According to PBEsol on HSE06 geometries, interstitial Ti in beta-Si3N4 (space group P63/m) (charge 0, spin 1, about Ci symmetry, nucleus: N with 3 Si at 1.73 to 1.74 Å, 3.29 Å from the atom with the most spin, mean of 2 alike) (remark: this charge is never the stable one) has an a$_{iso}$(¹⁴N) of 3.31 MHz, a ¹⁴N anisotropic hyperfine constant b (A∥ = a + 2b) of 0.42 MHz, a ¹⁴N nuclear quadrupole coupling constant of -2.16 MHz and a Voronoi atomic spin population ρ of 0.033 electrons.